At the optB88-vdW//rev-vdW-DF2 level, Al(CH3CH(CH2)CH3)2(Me-amd) adsorbed on Al/Cu-terminated η2-CuAl(001) (axes b < c < a) (Me-amd: N,N'-dimethylacetamidinate) (remark: the same calculation in rev-vdW-DF2 missed its lab check on binding energies; some starts fell apart, so it may be short-lived) shows a ΔG of adsorption at 200 °C and a pressure of 10 Pa, harmonic adsorbate model of -0.51 eV, a ΔG of adsorption at 300 °C and a pressure of 10 Pa, harmonic adsorbate model of -0.13 eV and a ΔG of adsorption at 400 °C and a pressure of 10 Pa, harmonic adsorbate model of 0.23 eV.

According to rev-vdW-DF2, Al(Me-amd)(CH3)2 adsorbed on Al-terminated Ni2Al3(10-11) (Me-amd: N,N'-dimethylacetamidinate) (remark: this method missed its lab check on binding energies) has a ΔG of adsorption at 200 °C and a pressure of 10 Pa, harmonic adsorbate model of -0.57 eV, a ΔG of adsorption at 300 °C and a pressure of 10 Pa, harmonic adsorbate model of -0.22 eV and a ΔG of adsorption at 400 °C and a pressure of 10 Pa, harmonic adsorbate model of 0.13 eV.

At the rev-vdW-DF2 level, CH3 on θ-CuAl2(101), Al/Cu termination (remark: this method missed its lab check on binding energies) shows a ΔG of adsorption at 200 °C and a pressure of 10 Pa, harmonic adsorbate model of -1.02 eV, a ΔG of adsorption at 300 °C and a pressure of 10 Pa, harmonic adsorbate model of -0.79 eV and a ΔG of adsorption at 400 °C and a pressure of 10 Pa, harmonic adsorbate model of -0.57 eV.

At the rev-vdW-DF2 level, Al(C2H5)2(CH3O)* on Al-terminated D0₂₃ (tI16) ZrAl3(110) (remark: this method missed its lab check on binding energies; some starts fell apart, so it may be short-lived) shows a ΔG of adsorption at 200 °C and a pressure of 10 Pa, harmonic adsorbate model of -0.60 eV, a ΔG of adsorption at 300 °C and a pressure of 10 Pa, harmonic adsorbate model of -0.31 eV and a ΔG of adsorption at 400 °C and a pressure of 10 Pa, harmonic adsorbate model of -0.01 eV.